1. ruthenium palladium nickel silicide RuPd4NiSi3 [Amm2, orthorhombic]: HISS density of states N(E) averaged over approximately E_F ± 0.2 eV 0.291 states/eV per atom
2. TaNb2MoC4 [P-1], C2/m order: LDA calculated bandgap 0.00 eV
3. V7Ni intermetallic [I4/mmm, tetragonal]: MACE-MPA-0 (machine-learned potential) (remark: without LO-TO splitting) top zone-centre optical mode 263 cm-1
4. iron nickel antimonide FeNi6Sb [P4/mmm, tetragonal]: LDA net magnetization 0.64 Bohr magnetons per atom